[PBEsol on r2SCAN geometries] amorphous W50Si20N30 with one added Sb atom, largest interstitial voids as initial sites, relaxed, arithmetic mean over sites (remark: the same calculation in r2SCAN missed its lab check; a learned potential made the glass; a lower path may be missing; an estimate, as the glass settled further at some sites; other atoms move most in some hops; single hops understate the barrier to diffusion): transition-state solution energy for the easiest hop, relative to bulk antimony = 2.58 eV
[RPBE on r2SCAN geometries] amorphous WN with one added Sn atom, largest interstitial voids as initial sites, relaxed, arithmetic mean over sites (remark: the same calculation in r2SCAN missed its lab check; a learned potential made the glass; other atoms move most in some hops; an estimate, as the glass settled further at some sites; the glass settled further at some sites; single hops understate the barrier to diffusion): transition-state solution energy for the easiest hop, relative to bulk tin = 3.70 eV
[PBEsol on r2SCAN geometries] amorphous W39Si23N38 with one added Nb atom, largest interstitial voids as initial sites, relaxed, arithmetic mean over sites (remark: the same calculation in r2SCAN missed its lab check; a learned potential made the glass; the glass settled further at some sites; other atoms move most in some hops; an estimate, as the glass settled further at some sites; single hops understate the barrier to diffusion): transition-state solution energy for the easiest hop, relative to bulk niobium = 0.66 eV
[PBEsol on r2SCAN geometries] amorphous Ta36Si14N50 with one added Mg atom, largest interstitial voids as initial sites, relaxed, arithmetic mean over sites (remark: the same calculation in r2SCAN missed its lab check; a learned potential made the glass; some hops end in hardly any well; the glass settled further at some sites; an estimate, as the glass settled further at some sites; single hops understate the barrier to diffusion): transition-state solution energy for the easiest hop, relative to bulk magnesium = 1.15 eV
[r²SCAN] an extra Al atom in amorphous Ta2N, relaxed from the largest voids, mean over sites (remark: this method missed its lab check; a learned potential made the glass; a lower path may be missing; other atoms move most in some hops; the glass settled further at some sites; an estimate, as the glass settled further at some sites; single hops understate the barrier to diffusion): transition-state solution energy for the easiest hop, relative to bulk aluminum = 2.20 eV
[RPBE on r2SCAN geometries] amorphous TiN with one added La atom, largest interstitial voids as initial sites, relaxed, arithmetic mean over sites (remark: the same calculation in r2SCAN missed its lab check; a learned potential made the glass; an estimate, as the glass settled further at some sites; single hops understate the barrier to diffusion): transition-state solution energy for the easiest hop, relative to bulk lanthanum = 2.78 eV
[PBEsol on r2SCAN geometries] amorphous Ni55W45 with one added Y atom, largest interstitial voids as initial sites, relaxed, arithmetic mean over sites (remark: not checked against measurements; a learned potential made the glass; other atoms move most in some hops): transition-state solution energy for the easiest hop, relative to bulk yttrium = 3.06 eV
[PBEsol on r2SCAN geometries] amorphous Ru80P20 with one added Ta atom, largest interstitial voids as initial sites, relaxed, arithmetic mean over sites (remark: not checked against measurements; a learned potential made the glass; other atoms move most in some hops): transition-state solution energy for the easiest hop, relative to bulk tantalum = 1.10 eV